beta-Ga2O3 [C2/m], As on O's site, threefold (two tetrahedral Ga neighbors) O site, charge -1, As relaxed off the site by r²SCAN => As displacement from the ideal lattice site 0.63 Å